Simulation summary

When the gas-phase fragmentation of InHI⁺ to H⁺ and neutral InI is calculated with ωB97M-V//ωB97X-D3(BJ) (remark: not checked against measurements), the dissociation energy (T = 0 K) is 7.32 eV.

We ran ωB97M-V//ωB97X-D3(BJ) on the gas-phase dissociation Y(iPr-fmd)⁺ → Y + iPr-fmd⁺ (rearranged) (iPr-fmd: N,N'-diisopropylformamidinato) (remark: not checked against measurements; an atom's spin-orbit lowering may be too small) and found that its dissociation energy (T = 0 K) is 5.20 eV.

We ran ωB97M-V//ωB97X-D3(BJ) on the gas-phase fragmentation of CdBr₂⁺ to Br⁺ and neutral CdBr (remark: not checked against measurements) and found that its dissociation energy (T = 0 K) is 4.68 eV.

When the gas-phase dissociation InH2(tBu)⁻ → InH(tBu) + H⁻ is calculated with ωB97M-V//ωB97X-D3(BJ) (remark: not checked against measurements), the dissociation energy (T = 0 K) is 2.79 eV.